r2SCAN meta-GGA gives HfNiP (No. 194) a Vzz(Hf) of 1.84 ×10²¹ V/m², a hafnium electric field gradient (EFG) asymmetry parameter of 0.00, a magnitude of e²qQ/h at the Hf site of 150 MHz, a highest nuclear quadrupole resonance frequency of hafnium of 32.0 MHz, a Vzz(Ni) of -0.65 ×10²¹ V/m² and a nickel electric field gradient (EFG) asymmetry parameter of 0.00.
r2SCAN+rVV10 predicts that CsYSnTe3 (P21/m) has a Vzz(Cs) of -5.47 ×10²¹ V/m², a cesium electric field gradient (EFG) asymmetry parameter of 0.26, a magnitude of e²qQ/h at the Cs site of 0.454 MHz, a highest nuclear quadrupole resonance frequency of cesium of 0.097 MHz, a Vzz(Y) of 0.91 ×10²¹ V/m² and an yttrium electric field gradient (EFG) asymmetry parameter of 0.90.
r2SCAN+rVV10 predicts that CaLuAuTe3 (P21/m) has a Vzz(Ca) of -1.16 ×10²¹ V/m², a calcium electric field gradient (EFG) asymmetry parameter of 0.72, a magnitude of e²qQ/h at the Ca site of 1.15 MHz, a highest nuclear quadrupole resonance frequency of calcium of 0.233 MHz, a Vzz(Lu) of 4.08 ×10²¹ V/m² and a lutetium electric field gradient (EFG) asymmetry parameter of 0.94.
r2SCAN meta-GGA gives VNiZn (I4mm) a Vzz(V) of 2.51 ×10²¹ V/m², a vanadium electric field gradient (EFG) asymmetry parameter of 0.15, a magnitude of e²qQ/h at the V site of 3.16 MHz, a highest nuclear quadrupole resonance frequency of vanadium of 0.675 MHz, a Vzz(Ni) of 0.28 ×10²¹ V/m² and a nickel electric field gradient (EFG) asymmetry parameter of 0.52.
r2SCAN meta-GGA gives rutile hafnium oxide a Vzz(Hf) of 16.4 ×10²¹ V/m², a hafnium electric field gradient (EFG) asymmetry parameter of 0.72, a magnitude of e²qQ/h at the Hf site of 1337 MHz, a highest nuclear quadrupole resonance frequency of hafnium of 271 MHz, a Vzz(O) of -1.79 ×10²¹ V/m² and an oxygen electric field gradient (EFG) asymmetry parameter of 0.27.
r2SCAN meta-GGA predicts that AgAu2Zn2 (P4/mbm) has a Vzz(Ag) of 6.46 ×10²¹ V/m², a silver electric field gradient (EFG) asymmetry parameter of 0.00, a Vzz(Zn) of 4.00 ×10²¹ V/m², a zinc electric field gradient (EFG) asymmetry parameter of 0.65, a magnitude of e²qQ/h at the Zn site of 11.8 MHz and a highest nuclear quadrupole resonance frequency of zinc of 3.31 MHz.
r2SCAN meta-GGA predicts that Mg2Ir2Ga (No. 127) has a Vzz(Mg) of 2.60 ×10²¹ V/m², a magnesium electric field gradient (EFG) asymmetry parameter of 0.56, a magnitude of e²qQ/h at the Mg site of 12.5 MHz, a highest nuclear quadrupole resonance frequency of magnesium of 3.56 MHz, a Vzz(Ga) of 18.7 ×10²¹ V/m² and a gallium electric field gradient (EFG) asymmetry parameter of 0.00.
r2SCAN+rVV10 predicts that La3SbI3 (I4132) has a Vzz(La) of 6.51 ×10²¹ V/m², a lanthanum electric field gradient (EFG) asymmetry parameter of 0.26, a magnitude of e²qQ/h at the La site of 32.4 MHz, a highest nuclear quadrupole resonance frequency of lanthanum of 6.90 MHz, a Vzz(Sb) of 1.15 ×10²¹ V/m² and an antimony electric field gradient (EFG) asymmetry parameter of 0.00.
r2SCAN meta-GGA gives Mg2Ge (Pnma) a Vzz(Ge) of 2.37 ×10²¹ V/m², a germanium electric field gradient (EFG) asymmetry parameter of 0.30, a magnitude of e²qQ/h at the Ge site of 11.2 MHz and a highest nuclear quadrupole resonance frequency of germanium of 1.86 MHz.
r2SCAN meta-GGA gives Li2Ag4InGa (P4/mmm) a Vzz(Ag) of -0.88 ×10²¹ V/m², a silver electric field gradient (EFG) asymmetry parameter of 0.57, a Vzz(In) of -2.09 ×10²¹ V/m², an indium electric field gradient (EFG) asymmetry parameter of 0.00, a magnitude of e²qQ/h at the In site of 39.1 MHz and a highest nuclear quadrupole resonance frequency of indium of 6.51 MHz.
r2SCAN meta-GGA gives MgOs3B4 (No. 63) a Vzz(Mg) of 1.00 ×10²¹ V/m², a magnesium electric field gradient (EFG) asymmetry parameter of 0.25, a magnitude of e²qQ/h at the Mg site of 4.82 MHz and a highest nuclear quadrupole resonance frequency of magnesium of 1.43 MHz.
r2SCAN meta-GGA gives ScMg2Au6 (C2/c) a Vzz(Sc) of 1.08 ×10²¹ V/m², a scandium electric field gradient (EFG) asymmetry parameter of 0.46, a magnitude of e²qQ/h at the Sc site of 5.73 MHz, a highest nuclear quadrupole resonance frequency of scandium of 1.20 MHz, a Vzz(Mg) of -0.32 ×10²¹ V/m² and a magnesium electric field gradient (EFG) asymmetry parameter of 0.91.